Computed values

Task: estimate the revTPSS result for Co2NiPd2Si10 (space group Immm, orthorhombic).
Answer: electronic DOS in a window of about ±0.4 eV centered on the Fermi energy 0.212 states/eV per atom

Q: What does mBEEF give for Ti2NbPd (space group P4/mmm)?
A: The electronic DOS in a window of about ±0.4 eV centered on the Fermi energy is 0.973 states/eV per atom.

Task: estimate the DFT-r2SCAN result for Hf3TiCr2Si4 (space group Amm2).
Answer: electronic DOS in a window of about ±0.4 eV centered on the Fermi energy 0.471 states/eV per atom and highest zone-center phonon frequency of the computed cell 486.6 cm-1

Task: estimate the DFT (LDA) result for Sc2VNi9 (space group P4/mmm, tetragonal).
Answer: electronic DOS in a window of about ±0.4 eV centered on the Fermi energy 0.726 states/eV per atom

Q: What does DFT-PBEsol give for Sn-site Sb (Sb_Sn) in Zr5Sn3C (space group P63/mcm, hexagonal) (substituted fraction x = 1/12)?
A: The electronic DOS in a window of about ±0.4 eV centered on the Fermi energy is 0.538 states/eV per atom.

Q: What does DFT-r2SCAN give for a neutral Al-on-Zr antisite in Zr3IrRhNiAl3 (space group P3) (27-atom cell)?
A: The electronic DOS in a window of about ±0.4 eV centered on the Fermi energy is 0.510 states/eV per atom.

Task: estimate the r²SCAN+SOC result for a neutral missing Sr atom (V_Sr) (14-fold site) in Sr3CaZn2 (space group P4/mmm, tetragonal) (24 atoms per supercell).
Answer: electronic DOS in a window of about ±0.4 eV centered on the Fermi energy 0.881 states/eV per atom

Q: What does DFT (LDA) give for Au-site Cd (Cd_Au) in Au2Pd3Sn2 (space group C2/m, monoclinic) (substituted fraction x = 1/8)?
A: The electronic DOS in a window of about ±0.4 eV centered on the Fermi energy is 0.380 states/eV per atom.

Task: estimate the DFT-r2SCAN result for Co3Ni3In2 (space group Fmmm).
Answer: electronic DOS in a window of about ±0.4 eV centered on the Fermi energy 0.782 states/eV per atom, near-EF spin polarization -58.32 % and largest local magnetic moment (spin contribution) 1.762 μ_B

Q: What does rVV10 give for Br substituting for S (site 2 of 8) in MoVSn2S8 (space group P3m1) (1 in 32)?
A: The electronic DOS in a window of about ±0.4 eV centered on the Fermi energy is 0.281 states/eV per atom, the total magnetic moment per cell is 3.737 μ_B and the largest local magnetic moment (spin contribution) is 0.967 μ_B.

Q: What does DFT (LDA) give for In substituting for Si (site 2 of 4) in HfTi4Mo3Si8 (space group Pmm2) (1 in 16)?
A: The electronic DOS in a window of about ±0.4 eV centered on the Fermi energy is 0.609 states/eV per atom.

Q: What does DFT-HSE06 give for P-site Te (Te_P) in Ni5ZnP (space group P4/mmm, tetragonal) (substituted fraction x = 1/4)?
A: The electronic DOS in a window of about ±0.4 eV centered on the Fermi energy is 0.476 states/eV per atom.

Task: estimate the DFT-HSE06 result for LaZr7Si4 (space group C2, monoclinic) (mid pair).
Answer: electronic DOS in a window of about ±0.4 eV centered on the Fermi energy 0.508 states/eV per atom

Task: estimate the DFT-PBEsol result for PdNiGe2 (space group P21/m, monoclinic).
Answer: electronic DOS in a window of about ±0.4 eV centered on the Fermi energy 0.325 states/eV per atom

Q: What does DFT-PBEsol give for In3Se2S2 (space group Imma, orthorhombic)?
A: The electronic DOS in a window of about ±0.4 eV centered on the Fermi energy is 0.312 states/eV per atom and the highest zone-center phonon frequency of the computed cell is 263.6 cm-1.

Q: What does r²SCAN-L give for vanadium-site In (In_V) in A15 V3Sn (space group Pm-3n, cubic) (substituted fraction x = 1/24)?
A: The electronic DOS in a window of about ±0.4 eV centered on the Fermi energy is 1.076 states/eV per atom.

Task: estimate the DFT-PBEsol result for a neutral missing Au atom (V_Au) in MgAuSb (space group I-4m2, tetragonal) (-2% biaxial strain in the (001) plane, 24-atom supercell).
Answer: electronic DOS in a window of about ±0.4 eV centered on the Fermi energy 0.160 states/eV per atom

Task: estimate the DFT-r2SCAN result for a neutral missing Zr atom (V_Zr) in Zr6Ti12O (space group R-3m, rhombohedral) (38 atoms per supercell).
Answer: electronic DOS in a window of about ±0.4 eV centered on the Fermi energy 1.097 states/eV per atom

Q: What does DFT-HSE06 give for Li substituting for Cd in CdSnAsSb (space group R3m) (1 in 7)?
A: The electronic DOS in a window of about ±0.4 eV centered on the Fermi energy is 0.186 states/eV per atom.

Task: estimate the MS-B86bl result for a neutral interstitial N atom (N_i) in Ca8PdAu5 (space group I-4, tetragonal) (28 atoms per supercell).
Answer: electronic DOS in a window of about ±0.4 eV centered on the Fermi energy 0.501 states/eV per atom

Q: What does DFT (LDA) give for Cr3GaN (space group R-3m)?
A: The electronic DOS in a window of about ±0.4 eV centered on the Fermi energy is 1.105 states/eV per atom.

Task: estimate the MS-PBEl result for C-site Ge (Ge_C) (4-fold site) in Zr2Al2Si2C5 (space group R-3m, rhombohedral) (substituted fraction x = 1/15).
Answer: electronic DOS in a window of about ±0.4 eV centered on the Fermi energy 0.182 states/eV per atom

Task: estimate the DFT-PBEsol result for Mo substituting for Ta in TaV5Rh2 (space group P-4m2) (1 in 4).
Answer: electronic DOS in a window of about ±0.4 eV centered on the Fermi energy 1.011 states/eV per atom

Task: estimate the rev-vdW-DF2 result for Ta5NbMo6 (space group Immm).
Answer: electronic DOS in a window of about ±0.4 eV centered on the Fermi energy 0.752 states/eV per atom